DFT results

## Pt6CuAgZn (space group Fmm2, No. 42)
r2SCAN results
D_calc: 17.49 g/cm^3
mean nearest-neighbor separation: 2.706 angstrom
lattice constant a: 3.887 angstrom
b: 11.71 angstrom
unit-cell edge length c: 11.74 angstrom
average nearest-neighbor distance around Cu (CN = 12): 2.730 angstrom

## Ta6IrRh (space group Pm-3, No. 200)
r2SCAN results
D_calc: 16.84 g/cm^3
mean nearest-neighbor separation: 2.646 angstrom
average nearest-neighbor distance around Ir (CN = 12): 2.875 angstrom
average nearest-neighbor distance around Rh (CN = 12): 2.876 angstrom

## BaAu2SiS2Se2 (space group P21212)
r2SCAN results
D_calc: 6.179 g/cm^3
mean nearest-neighbor separation: 2.373 angstrom
lattice constant a: 7.979 angstrom
b: 8.183 angstrom
unit-cell edge length c: 6.433 angstrom
average nearest-neighbor distance around Si (CN = 4): 2.224 angstrom

## A15 Nb3Ga
r2SCAN results
D_calc: 8.422 g/cm^3
mean nearest-neighbor separation: 2.656 angstrom
lattice constant a: 5.160 angstrom
average nearest-neighbor distance around Ga (CN = 12): 2.885 angstrom
experiment: a = 5.176 Å (A15)

## InGa5PAs5 (space group Cm, No. 8)
r2SCAN results
D_calc: 5.178 g/cm^3
mean nearest-neighbor separation: 2.437 angstrom
lattice constant a: 17.59 angstrom
b: 4.037 angstrom
unit-cell edge length c: 8.066 angstrom
β (conventional cell): 103.2 degrees

## BaSrNi2Pb6 (space group Amm2)
r2SCAN results
D_calc: 9.495 g/cm^3
mean nearest-neighbor separation: 2.804 angstrom
lattice constant a: 7.038 angstrom
b: 7.064 angstrom
unit-cell edge length c: 11.15 angstrom
average nearest-neighbor distance around Ni (CN = 5): 2.640 angstrom

## ZrNb3Fe4P4 (space group Pm, No. 6)
r2SCAN results
D_calc: 7.713 g/cm^3
mean nearest-neighbor separation: 2.357 angstrom
lattice constant a: 6.170 angstrom
b: 3.615 angstrom
unit-cell edge length c: 6.922 angstrom
β (conventional cell): 90.32 degrees

## GaIn3SbP2As (space group Cm, No. 8)
r2SCAN results
D_calc: 5.141 g/cm^3
mean nearest-neighbor separation: 2.535 angstrom
lattice constant a: 14.71 angstrom
b: 8.503 angstrom
unit-cell edge length c: 8.496 angstrom
β (conventional cell): 125.1 degrees

## InGaAl2P2Sb2 (space group Cm, No. 8)
r2SCAN results
D_calc: 4.373 g/cm^3
mean nearest-neighbor separation: 2.506 angstrom
lattice constant a: 15.46 angstrom
b: 4.160 angstrom
unit-cell edge length c: 7.235 angstrom
β (conventional cell): 117.4 degrees

## Ba3FeRuO8 (space group R3m, No. 160)
r2SCAN results
D_calc: 5.521 g/cm^3
mean nearest-neighbor separation: 1.974 angstrom
lattice constant a: 5.762 angstrom
unit-cell edge length c: 21.87 angstrom
average nearest-neighbor distance around Fe (CN = 4): 1.784 angstrom
average nearest-neighbor distance around Ru (CN = 4): 1.782 angstrom

## Hf4TeSe3 (space group C2, No. 5)
r2SCAN results
D_calc: 11.01 g/cm^3
mean nearest-neighbor separation: 2.725 angstrom
lattice constant a: 5.103 angstrom
b: 12.50 angstrom
unit-cell edge length c: 5.101 angstrom
β (conventional cell): 90.26 degrees

## Pd4Ag2Hg (space group Immm, No. 71)
r2SCAN results
D_calc: 12.27 g/cm^3
mean nearest-neighbor separation: 2.805 angstrom
lattice constant a: 2.948 angstrom
b: 3.811 angstrom
unit-cell edge length c: 20.28 angstrom
average nearest-neighbor distance around Ag (CN = 12): 2.845 angstrom

## Hf3CP (space group Cmcm, No. 63)
r2SCAN results
D_calc: 12.11 g/cm^3
mean nearest-neighbor separation: 2.339 angstrom
lattice constant a: 3.411 angstrom
b: 10.89 angstrom
unit-cell edge length c: 8.543 angstrom
average nearest-neighbor distance around Hf (CN = 2): 2.278 angstrom

## Ca2HfZr3Ir4 (space group C222, No. 21)
r2SCAN results
D_calc: 9.685 g/cm^3
mean nearest-neighbor separation: 2.786 angstrom
lattice constant a: 6.354 angstrom
b: 11.05 angstrom
unit-cell edge length c: 6.356 angstrom
average nearest-neighbor distance around Hf (CN = 4): 2.677 angstrom

## Co5RuGe2Si (space group Amm2, No. 38)
r2SCAN results
D_calc: 8.783 g/cm^3
mean nearest-neighbor separation: 2.364 angstrom
lattice constant a: 2.810 angstrom
b: 11.61 angstrom
unit-cell edge length c: 6.599 angstrom
average nearest-neighbor distance around Ru (CN = 12): 2.650 angstrom

## LaY2Ni2Au2 (space group P-1, No. 2)
r2SCAN results
D_calc: 8.950 g/cm^3
mean nearest-neighbor separation: 2.644 angstrom
lattice constant a: 5.756 angstrom
b: 7.738 angstrom
unit-cell edge length c: 8.025 angstrom
average nearest-neighbor distance around La (CN = 8): 3.047 angstrom